Simulation summary

When B2 Be2 Ca1 F1 Na1 O6 (Cc) is calculated with r2SCANh, of the electrons alone, at long wavelengths, the birefringence is 0.075 and the refractive index is 1.582.
We ran r2SCAN0, of the electrons alone, at long wavelengths on Al4 Cd1 O7 (C2/c) and found that its birefringence is 0.034 and its refractive index is 1.637.
When ferroelectric LiNbO3 (R3c) is calculated with r2SCANh, of the electrons alone, at long wavelengths, the birefringence is 0.063 and the refractive index is 2.153. As measured, it has a size of the birefringence of 0.09 (single crystal, at 589 nm) and a refractive index of 2.15 (at 1300 nm).
When O5 Sc2 Ti1 (Cmc2_1) is calculated with r2SCAN, of the electrons alone, at long wavelengths, the birefringence is 0.037 and the refractive index is 2.097.
We ran r2SCANh, of the electrons alone, at long wavelengths on cubic perovskite barium tin oxide and found that its birefringence is 0.000 and its refractive index is 2.025. Experiment gives it a refractive index of 1.94 (single crystal, at 1000 nm, melt-grown).
When Al1 In1 Se4 Zn1 (I-4) is calculated with r2SCAN, of the electrons alone, at long wavelengths, the birefringence is 0.006 and the refractive index is 2.482.
When CaSnSiO5 (C2/c) is calculated with r2SCANh, of the electrons alone, at long wavelengths, the birefringence is 0.046 and the refractive index is 1.761. As measured, it has a refractive index of 1.784 (malayaite, at 589 nm, single value given for biaxial mineral).
When BaV4O9 (P2/c) is calculated with HSE06, on the structure from r2SCAN+U, of the electrons alone, at long wavelengths, the birefringence is 0.299 and the refractive index is 2.150.
When Li5Fe3As2O10 (P1) is calculated with HSE06, on the structure from r2SCAN+U, of the electrons alone, at long wavelengths, the birefringence is 0.102 and the refractive index is 1.959.
We ran r2SCANh, of the electrons alone, at long wavelengths on Ga1 In1 Se4 Zn1 (I-4) and found that its birefringence is 0.002 and its refractive index is 2.539.
When LaGaTe2 (R-3m) is calculated with HSEsol, of the electrons alone, at long wavelengths, the birefringence is 0.007 and the refractive index is 3.184.
When O13 Ra1 Zr6 (P-1) is calculated with r2SCANh, of the electrons alone, at long wavelengths, the birefringence is 0.062 and the refractive index is 2.021.
When Zn2SiO4 (I-42d) is calculated with r2SCANh, of the electrons alone, at long wavelengths, the birefringence is 0.019 and the refractive index is 1.759. Measurements on Zn2SiO4 (rhombohedral, R-3) find a size of the birefringence of 0.02. Measurements on Zn2SiO4 (willemite, R-3) find a refractive index of 1.691 (at 589 nm).
We ran r2SCAN, of the electrons alone, at long wavelengths on MgIn2O4 (Imma) and found that its birefringence is 0.033 and its refractive index is 1.993.
When O8 Sn1 Zr3 (P1) is calculated with r2SCAN, of the electrons alone, at long wavelengths, the birefringence is 0.096 and the refractive index is 2.167.
We ran HSE06, on the structure from r2SCAN+U, of the electrons alone, at long wavelengths on Y3VO6 (R-3) and found that its birefringence is 0.033 and its refractive index is 1.953.
When monocalcium aluminate (P2_1/m) is calculated with r2SCANh, of the electrons alone, at long wavelengths, the birefringence is 0.017 and the refractive index is 1.733. Measurements on CaAl2O4 (P21/c) find a size of the birefringence of 0.02 (single crystal, at 589 nm) and a refractive index of 1.643 (at 589 nm).
When bismuth tetratitanate (C2/m) is calculated with HSE06, of the electrons alone, at long wavelengths, the birefringence is 0.166 and the refractive index is 2.356.
When grossular (Ca3Al2Si3O12) is calculated with r2SCAN, of the electrons alone, at long wavelengths, the birefringence is 0.000 and the refractive index is 1.747. When it is measured, the refractive index is 1.734 (grossular garnet, at 589 nm).
When Cu1 Ni1 O12 V4 (C2) is calculated with HSE06, on the structure from r2SCAN+U, of the electrons alone, at long wavelengths, the birefringence is 0.089 and the refractive index is 2.042.
We ran HSE06, on the structure from r2SCAN+U, of the electrons alone, at long wavelengths on H6 Mn1 O6 Ra2 (P2_1/c) and found that its birefringence is 0.010 and its refractive index is 1.731.
When Ba1 Mn2 O4 (P2_1/m) is calculated with HSE06, on the structure from r2SCAN+U, of the electrons alone, at long wavelengths, the birefringence is 0.290 and the refractive index is 2.045.
We ran HSE06, on the structure from r2SCAN, of the electrons alone, at long wavelengths on Gd3 O6 Sc1 (Cmc2_1) and found that its birefringence is 0.046 and its refractive index is 1.991.
We ran r2SCANh, of the electrons alone, at long wavelengths on Ba3 Hf1 Nb4 O15 (P4bm) and found that its birefringence is 0.048 and its refractive index is 2.156.